Simulation summary

[HSE06] Al_In defect near the interface between amorphous HfO2 and the amorphous In2O3 beneath it, 3.0 Å deep in a-In2O3, measured from interface 1 (remark: one site in one model; one charge is only metastable; the glass itself may hold the carrier; this method missed its lab check): thermodynamic transition level ε(+2/+1) relative to the valence band maximum of amorphous In2O3 = 2.20 eV